r2SCAN on HSE06 geometries gives Li on Ga's site next to Ti on Ga's site in beta-Ga2O3 (C2/m) (charge 0, spin 1/2, on the Ga site with 4 O at a mean 1.84 Å and the Ga site with 6 O at a mean 2.00 Å, about C1 symmetry, nucleus: O with 3 Ga at 1.85 to 2.00 Å, 2.51 Å from the atom with the most spin) (remark: in a test radical the isotropic part was over 25% off the all-electron value) an isotropic hyperfine parameter a for ¹⁷O of -38.4 MHz and a ¹⁷O anisotropic hfi parameter (A∥ − a)/2 of -27.5 MHz.

DD-PBE0 on HSE06 geometries predicts that an interstitial Mo atom in sapphire (alumina) (charge +2, spin 1, about S6 symmetry, nucleus: O with 4 Al at 1.87 to 1.97 Å, 4.25 Å from the atom with the most spin, mean of 6 alike) has an isotropic hyperfine parameter a for ¹⁷O of -0.47 MHz, a ¹⁷O anisotropic hfi parameter (A∥ − a)/2 of -0.22 MHz, a nuclear quadrupole coupling constant of ¹⁷O of 2.25 MHz and an atomic spin population (Voronoi partitioning) of 0.001 electrons.

DD-PBE0 on HSE06 geometries predicts that Mn on Ti's site in anatase TiO2 (I41/amd) (charge +1, spin 2, about Cs symmetry, nucleus: O with 1 Mn at 1.88 Å and 2 Ti at 1.95 to 2.02 Å, 1.88 Å from the atom with the most spin, mean of 2 alike) (remark: a lower, rearranged state exists; a state with opposed spins is lower; the ground state is unsure) has an isotropic hyperfine parameter a for ¹⁷O of -2.91 MHz, a ¹⁷O anisotropic hfi parameter (A∥ − a)/2 of -4.04 MHz, a nuclear quadrupole coupling constant of ¹⁷O of -3.39 MHz and an atomic spin population (Voronoi partitioning) of 0.097 electrons.

DD-PBE0 on HSE06 geometries predicts that Al on Ti's site next to interstitial H in tetragonal SrTiO3 (I4/mcm) (charge +1, spin 1/2, about C1 symmetry, nucleus: O with 2 Ti at 1.93 to 2.00 Å and 2 Sr at 2.65 to 2.66 Å, 2.8 Å from the atom with the most spin) (remark: some of the distortion may be the host's own) has an isotropic hyperfine parameter a for ¹⁷O of -6.53 MHz, a ¹⁷O anisotropic hfi parameter (A∥ − a)/2 of -6.57 MHz, a nuclear quadrupole coupling constant of ¹⁷O of -1.24 MHz and an atomic spin population (Voronoi partitioning) of 0.039 electrons.